Simulation summary

* Ba2Ag3InBi4 in P-4m2: r2SCAN+rVV10 barium 5p occupation number per atom 6.0, mean energy of the filled barium 5p states measured from the Fermi level -14.47 eV, silver 4d occupation number per atom 9.9, mean energy of the filled silver 4d states measured from the Fermi level -5.04 eV, indium 5s occupation number per atom 1.4, mean energy of the filled indium 5s states measured from the Fermi level -5.43 eV
* PdPtAgSn in F-43m: r2SCAN tin 5s occupation number per atom 1.4, mean energy of the filled tin 5s states measured from the Fermi level -8.42 eV, tin 5p occupation number per atom 2.8, mean energy of the filled tin 5p states measured from the Fermi level -4.23 eV
* Y2Ru5GeB2 in P4/mbm: r2SCAN germanium 4p occupation number per atom 2.8, mean energy of the filled germanium 4p states measured from the Fermi level -3.59 eV, boron 2p occupation number per atom 2.4, mean energy of the filled boron 2p states measured from the Fermi level -3.59 eV
* Li4Co3Fe(PO4)4 in Pm: r2SCAN+U cobalt 3d occupation number per atom 7.2, cobalt 3d band centre (filled states only, valence band top at zero) -3.45 eV, iron 3d occupation number per atom 6.2, iron 3d band centre (filled states only, valence band top at zero) -3.18 eV, phosphorus 3p occupation number per atom 1.1, phosphorus 3p band centre (filled states only, valence band top at zero) -6.98 eV
* Hf2NiRh5 in Pbam: r2SCAN hafnium 5d occupation number per atom 2.9, mean energy of the filled hafnium 5d states measured from the Fermi level -2.94 eV, nickel 3d occupation number per atom 8.8, mean energy of the filled nickel 3d states measured from the Fermi level -1.70 eV, rhodium 4d occupation number per atom 8.2, mean energy of the filled rhodium 4d states measured from the Fermi level -2.69 eV
* LaCoSn2Bi in P4/mmm: r2SCAN+rVV10 lanthanum 5d occupation number per atom 2.3, mean energy of the filled lanthanum 5d states measured from the Fermi level -3.18 eV, lanthanum 4f occupation number per atom 0.3, mean energy of the filled lanthanum 4f states measured from the Fermi level -1.77 eV, cobalt 3d occupation number per atom 8.0, mean energy of the filled cobalt 3d states measured from the Fermi level -2.28 eV
* Ag2CuIn in I-4m2: r2SCAN silver 4d occupation number per atom 9.8, mean energy of the filled silver 4d states measured from the Fermi level -5.30 eV, copper 3d occupation number per atom 9.8, mean energy of the filled copper 3d states measured from the Fermi level -2.85 eV, indium 5s occupation number per atom 1.4, mean energy of the filled indium 5s states measured from the Fermi level -6.18 eV
* CaU2O6 in Immm: r2SCAN+U uranium 6d occupation number per atom 1.5, uranium 6d band centre (filled states only, valence band top at zero) -4.52 eV, uranium 5f occupation number per atom 2.5, uranium 5f band centre (filled states only, valence band top at zero) -1.90 eV, oxygen 2p occupation number per atom 4.7, oxygen 2p band centre (filled states only, valence band top at zero) -3.27 eV
* Hf2Te3 in C2/m: r2SCAN+rVV10 hafnium 5d occupation number per atom 3.1, mean energy of the filled hafnium 5d states measured from the Fermi level -3.10 eV, tellurium 5s occupation number per atom 1.7, mean energy of the filled tellurium 5s states measured from the Fermi level -12.20 eV, tellurium 5p occupation number per atom 4.4, mean energy of the filled tellurium 5p states measured from the Fermi level -3.89 eV
* Mg30MnVO32 in P4/mmm: r2SCAN+U manganese 3d occupation number per atom 5.2, manganese 3d band centre (filled states only, valence band top at zero) -3.63 eV, vanadium 3d occupation number per atom 3.6, vanadium 3d band centre (filled states only, valence band top at zero) -1.07 eV, oxygen 2p occupation number per atom 5.5, oxygen 2p band centre (filled states only, valence band top at zero) -4.87 eV
* Hf3CBi2 in Immm: r2SCAN+rVV10 bismuth 6p occupation number per atom 3.4, mean energy of the filled bismuth 6p states measured from the Fermi level -2.92 eV
* TlIn4Br5 in Immm: r2SCAN+rVV10 bromine 4p occupation number per atom 5.3, bromine 4p band centre (filled states only, valence band top at zero) -3.20 eV
* BaPtCuSb2 in P4/nmm: r2SCAN antimony 5s occupation number per atom 1.7, mean energy of the filled antimony 5s states measured from the Fermi level -9.53 eV, antimony 5p occupation number per atom 3.9, mean energy of the filled antimony 5p states measured from the Fermi level -3.19 eV
* YAgGa5 in P4/mmm: r2SCAN gallium 4p occupation number per atom 2.0, mean energy of the filled gallium 4p states measured from the Fermi level -3.59 eV
* ErPt in Pnma: r2SCAN erbium 5d occupation number per atom 2.0, mean energy of the filled erbium 5d states measured from the Fermi level -2.92 eV, platinum 5d occupation number per atom 9.0, mean energy of the filled platinum 5d states measured from the Fermi level -3.53 eV
* Ag3Po2Cl2 in C2/m: r2SCAN+rVV10 silver 4d occupation number per atom 9.8, mean energy of the filled silver 4d states measured from the Fermi level -3.80 eV, polonium 6p occupation number per atom 4.2, mean energy of the filled polonium 6p states measured from the Fermi level -2.63 eV, chlorine 3p occupation number per atom 5.6, mean energy of the filled chlorine 3p states measured from the Fermi level -4.04 eV
* Mg5TiIn2 in Amm2: r2SCAN titanium 3d occupation number per atom 3.1, mean energy of the filled titanium 3d states measured from the Fermi level -1.00 eV, indium 5s occupation number per atom 1.6, mean energy of the filled indium 5s states measured from the Fermi level -5.84 eV, indium 5p occupation number per atom 3.5, mean energy of the filled indium 5p states measured from the Fermi level -2.52 eV
* LaYGa6 in P4/mmm: r2SCAN lanthanum 5d occupation number per atom 2.6, mean energy of the filled lanthanum 5d states measured from the Fermi level -2.50 eV, lanthanum 4f occupation number per atom 0.2, mean energy of the filled lanthanum 4f states measured from the Fermi level -1.35 eV, yttrium 4d occupation number per atom 2.4, mean energy of the filled yttrium 4d states measured from the Fermi level -2.48 eV
* La2AgSi3 in Fmmm: r2SCAN lanthanum 5d occupation number per atom 2.2, mean energy of the filled lanthanum 5d states measured from the Fermi level -2.25 eV, lanthanum 4f occupation number per atom 0.1, mean energy of the filled lanthanum 4f states measured from the Fermi level -2.07 eV, silver 4d occupation number per atom 9.7, mean energy of the filled silver 4d states measured from the Fermi level -5.89 eV
* Na2Zn(SO4)2·4H2O in P21/c: r2SCAN zinc 3d occupation number per atom 10, zinc 3d band centre (filled states only, valence band top at zero) -3.57 eV, hydrogen 1s occupation number per atom 0.4, hydrogen 1s band centre (filled states only, valence band top at zero) -6.99 eV, sulfur 3p occupation number per atom 1.2, sulfur 3p band centre (filled states only, valence band top at zero) -5.76 eV
* Sr2LaCu4O8 in Cmmm: r2SCAN lanthanum 5d occupation number per atom 1.2, mean energy of the filled lanthanum 5d states measured from the Fermi level -3.63 eV, lanthanum 4f occupation number per atom 0.3, mean energy of the filled lanthanum 4f states measured from the Fermi level -2.37 eV, copper 3d occupation number per atom 9.2, mean energy of the filled copper 3d states measured from the Fermi level -2.92 eV
* HgNpO2(TeO3)2 in C2/m: r2SCAN+rVV10 tellurium 5s occupation number per atom 1.3, tellurium 5s band centre (filled states only, valence band top at zero) -8.40 eV, tellurium 5p occupation number per atom 1.8, tellurium 5p band centre (filled states only, valence band top at zero) -4.66 eV, oxygen 2p occupation number per atom 4.7, oxygen 2p band centre (filled states only, valence band top at zero) -3.19 eV
* LaSc5Al3 in P6_3/mcm: r2SCAN aluminum 3p occupation number per atom 2.7, mean energy of the filled aluminum 3p states measured from the Fermi level -1.71 eV
* Li2Ga7 in Cm: r2SCAN gallium 4s occupation number per atom 1.0, gallium 4s band centre (filled states only, valence band top at zero) -6.85 eV, gallium 4p occupation number per atom 2.2, gallium 4p band centre (filled states only, valence band top at zero) -3.66 eV
* TlMg(SO4)2 in R-3: r2SCAN thallium 6s occupation number per atom 1.5, thallium 6s band centre (filled states only, valence band top at zero) -2.88 eV, thallium 6p occupation number per atom 0.6, thallium 6p band centre (filled states only, valence band top at zero) -3.89 eV, sulfur 3p occupation number per atom 1.2, sulfur 3p band centre (filled states only, valence band top at zero) -6.28 eV
* SrMgPdSi2 in I-4m2: r2SCAN palladium 4d occupation number per atom 9.4, mean energy of the filled palladium 4d states measured from the Fermi level -3.11 eV, silicon 3p occupation number per atom 3.6, mean energy of the filled silicon 3p states measured from the Fermi level -2.47 eV
* Tl2ErBiS4 in P2/m: r2SCAN+rVV10 thallium 6s occupation number per atom 1.9, thallium 6s band centre (filled states only, valence band top at zero) -4.55 eV, thallium 6p occupation number per atom 0.9, erbium 5d occupation number per atom 1.8, bismuth 6s occupation number per atom 2.0, bismuth 6s band centre (filled states only, valence band top at zero) -10.14 eV
* PaNiBN in P4/nmm: r2SCAN protactinium 6d occupation number per atom 2.5, mean energy of the filled protactinium 6d states measured from the Fermi level -4.00 eV, protactinium 5f occupation number per atom 1.6, mean energy of the filled protactinium 5f states measured from the Fermi level -1.94 eV, nickel 3d occupation number per atom 8.6, mean energy of the filled nickel 3d states measured from the Fermi level -2.81 eV
* Sr4Te3Se in P2/c: r2SCAN+rVV10 tellurium 5s occupation number per atom 1.8, tellurium 5s band centre (filled states only, valence band top at zero) -9.71 eV, tellurium 5p occupation number per atom 5.4, tellurium 5p band centre (filled states only, valence band top at zero) -1.27 eV, selenium 4p occupation number per atom 5.4, selenium 4p band centre (filled states only, valence band top at zero) -1.61 eV
* LiTlTeS3 in Cmcm: r2SCAN thallium 6s occupation number per atom 1.9, mean energy of the filled thallium 6s states measured from the Fermi level -4.39 eV, thallium 6p occupation number per atom 0.9, tellurium 5s occupation number per atom 1.9, mean energy of the filled tellurium 5s states measured from the Fermi level -11.39 eV, tellurium 5p occupation number per atom 3.0
* SrScCmO4 in Cmc21: r2SCAN oxygen 2p occupation number per atom 5.0, oxygen 2p band centre (filled states only, valence band top at zero) -1.78 eV
* C2H3KN8O2 in P-1: r2SCAN+rVV10 potassium 3p occupation number per atom 6.0, potassium 3p band centre (filled states only, valence band top at zero) -11.62 eV, carbon 2p occupation number per atom 2.0, carbon 2p band centre (filled states only, valence band top at zero) -6.48 eV, oxygen 2p occupation number per atom 4.5, oxygen 2p band centre (filled states only, valence band top at zero) -3.50 eV